Simulation summary

r²SCAN, harmonic gives CsBaP [F-43m] (element: Ba) an RMS displacement of Ba along one axis at 298 K (r2SCAN) of 0.163 Å.